Simulation summary

formula, space group, method, work function [eV]
Co₃Si(2 2 1), "Cmcm, orthorhombic", DFT-PBEsol, 5.10